First-principles data

Formula & Case & Theory & Remark & Broken back-bond count per simulation cell \\
\hline
hydroxylated (111) face of MgO carrying 13.1 bridge-bonded OH groups per square nanometer, onto which 1.1 HF per square nanometer have been adsorbed & simulation cell with a 0.92 nm² cross-section parallel to the surface & r2SCAN+rVV10 & a rebuilt layer, which a real surface needn't reach & 3 \\
anatase TiO$_2$(101) following replacement of oxygen by chlorine on the bare surface, 3.4 O/nm² removed and 2 Cl added per O & simulation cell with a 1.16 nm² cross-section parallel to the surface & r2SCAN+rVV10 & - & 0.0 \\
restructured, hydroxylated h-La$_2$O$_3$(0001) surface bearing OH, after OH-to-Cl exchange at 5.0 sites per nm² & simulation cell with a 1.20 nm² cross-section parallel to the surface & r2SCAN+rVV10 & a rebuilt layer, which a real surface needn't reach & 2 \\
Al(111) surface carrying 4.8 adsorbed bromine atoms per nm², with no termination before adsorption & simulation cell with a 0.83 nm² cross-section parallel to the surface & r2SCAN+rVV10 & a rebuilt layer, which a real surface needn't reach & 8 \\
Ir(111) surface carrying 3.9 adsorbed sulfur atoms per nm², with no termination before adsorption & simulation cell with a 0.76 nm² cross-section parallel to the surface & r2SCAN+rVV10 & - & 0.0 \\
a rearranged form of bare monoclinic HfO2(001), after replacing 0.9 O per nm² by 2 Br each & 1.05 nm² cell & r2SCAN+rVV10 & - & 0.0 \\
Br-exchanged Si(110):H (one H per top Si atom) with 2.4 H per nm² converted to Br & simulation cell with a 1.25 nm² cross-section parallel to the surface & r2SCAN+rVV10 & - & 0.0 \\
initially clean bixbyite In$_2$O$_3$(111) with 5.1 O atoms per nm² each replaced by 2 F & simulation cell with a 1.78 nm² cross-section parallel to the surface & r2SCAN+rVV10 & a rebuilt layer, which a real surface needn't reach & 2 \\